With r²SCAN+rVV10, we obtain for TlCaI3 (Pnma) a ρ_calc of 5.36 g cm⁻³ and a crystal binding energy relative to isolated atoms of 3.19 eV/atom.